DFT results

MACE-MPA-0 (machine-learned potential) run on cubic La4AsN3 in Pm-3m, cubic (remark: doubtful: the cell and its end members may not have kept one structure) finished: ΔH_mix relative to LaN (Fm-3m) and LaAs (Fm-3m) = 306.3 meV atom⁻¹